HSE06 predicts that Sr$_2$MnZrO$_6$ (No. 225) has a calculated lowest direct bandgap of 3.36 eV. HSE06 predicts that ordered Cs$_{0.5}$Rb$_{0.5}$Te$_{0.5}$Se$_{0.5}$ (No. 156) has a calculated lowest direct bandgap of 1.93 eV, a calculated electronic band gap E$_g$ with SOC included of 1.28 eV and a calculated lowest direct bandgap including spin-orbit interaction of 1.75 eV.